Computed values

formula & symmetry & functional & remark & calculated band gap [eV] \\
\hline
K$_2$Fe(SO$_4$)$_2$·6H$_2$O Tutton salt & - & DFT-HSE06 & - & 4.3 \\
Mg$_3$Ta$_6$O$_{11}$ & P-3m1, trigonal & DFT-HSE06 & - & 1.4 \\
NaLiNb2Se4 & P-3m1 & DFT-HSE06 & - & 1.0 \\
LiScOSe & I-4m2, tetragonal & DFT-HSE06 & - & 1.8 \\
K$_4$SrPu$_3$O$_{12}$ & Im-3m, cubic & DFT-HSE06 & - & 2.1 \\
Tl$_2$AsCl$_5$ & I4mm, tetragonal & r²SCAN+rVV10 & - & 3.3 \\
Sr$_2$Mg$_5$Ag$_5$ & Pmmm, orthorhombic & DFT-r2SCAN & - & 0.0 \\
Ti2PdIn & P4/mmm & DFT-r2SCAN & - & 0.0 \\
Sr$_2$SiS$_8$O$_{28}$ & P2$_1$/c, monoclinic & DFT-r2SCAN & - & 6.0 \\
Sc4SnC2Bi & P-6m2 & DFT-r2SCAN & - & 0.0 \\
Cs$_3$AtCl$_2$ & P-3m1, trigonal & DFT-HSE06 & - & 4.3 \\
PdSe$_2$Br$_2$ & C2/m, monoclinic & r²SCAN+rVV10 & - & 0.1 \\
auerbakhite (Tl$_2$MnAs$_2$S$_5$) & - & DFT-HSE06 & - & 2.4 \\
Mg$_5$ZnIn$_2$ & P6$_3$/mmc, hexagonal & DFT-r2SCAN & - & 0.0 \\
Tl$_2$AgI$_3$ & R-3, rhombohedral & DFT-HSE06 & - & 3.1 \\
Ba$_2$Cd(OH)$_6$ & P2$_1$/c, monoclinic & DFT-HSE06 & - & 4.9 \\
BaLaPdS$_3$ & Cmcm, orthorhombic & DFT-HSE06 & - & 0.0 \\
Fr$_2$PbCl$_6$ & Fm-3m, cubic & DFT-HSE06 & - & 2.5 \\
DyNi2B2 (dysprosium nickel boride) & C2/c & DFT-r2SCAN & 4f levels left out & 0.0 \\
C$_6$H$_7$N$_3$ & P2$_1$/c, monoclinic & r²SCAN+rVV10 & - & 3.4 \\
Cs$_4$IrO$_4$ & C2/m, monoclinic & DFT-HSE06 & - & 2.3 \\
synchysite CaCe(CO$_3$)$_2$F & - & DFT-HSE06 & - & 4.7 \\
TaAu$_5$ & P4/mmm, tetragonal & DFT-HSE06 & - & 0.0 \\
Ba$_4$FeRe$_2$O$_{12}$ & C2/m, monoclinic & DFT-HSE06 & - & 1.2 \\